Calculated properties

GaTlLi2Se4 (I-4, #82), neutral Ga-on-Tl antisite defect, 64-atom host supercell, chemical potentials taken from the elemental phases; r²SCAN+D4 (remark: doubtful: it includes the strain energy of another functional's geometry); formation enthalpy: -1.11 eV
Ir7In (Fm-3m), neutral B interstitial, 32-atom cell, Ir-rich; PET-OMAD-S (machine-learned potential); formation enthalpy: 0.84 eV
Ir7W (Fm-3m, #225), neutral vacant W site, in the iridium-rich limit, using a cell of 32 atoms; SevenNet-l3i5 (machine-learned potential); formation enthalpy: 0.54 eV
PdCs2I2Cl4 (I4/mmm, #139), neutral I-on-Cl antisite defect, 36-atom host supercell, chemical potentials taken from the elemental phases; MACE-MPA-0+D3(BJ) (machine-learned potential); formation enthalpy: 0.61 eV